Simulation summary

When the rock-salt TiN(110) surface [Fm3̄m] (7.4 Å slab) is calculated with DFT (PBEsol), the surface formation energy is 3.06 J m⁻².

We ran DFT (PBE) on the Al₃Sb₂P(100) surface [Cmc2₁] (12.5 Å slab) (remark: doubtful: it includes the strain energy of another functional's geometry) and found that its surface formation energy is 0.52 J m⁻².

When the (001) surface of KSbO2 [C2/c] (9.2 Å film) is calculated with LAK (remark: doubtful: it includes the strain energy of another functional's geometry), the surface formation energy is 0.36 J m⁻².

When the BiSbSe₃(010) surface [Cc] (11.2 Å slab) is calculated with PET-OMat-S+D3(BJ) (machine-learned potential), the surface formation energy is 0.33 J m⁻².

When the cubic BaCl₂(111) surface [Fm3̄m] (8.5 Å slab) is calculated with DFT (PBEsol), the surface formation energy is 0.20 J m⁻².

When the WC-type NbN(112̄0) surface (8.8 Å slab) is calculated with PET-OMAD-S (machine-learned potential), the surface formation energy is 2.84 J m⁻².

We ran DFT (PBE) on the CSi₃(112̄0) surface [P3m1] (5.0 Å slab) (remark: doubtful: it includes the strain energy of another functional's geometry) and found that its surface formation energy is 0.94 J m⁻².

We ran MACE-MPA-0 (machine-learned potential) on the (110) surface of Mg2CdZnO4 [P4mm] (8.8 Å film) and found that its surface formation energy is 0.54 J m⁻².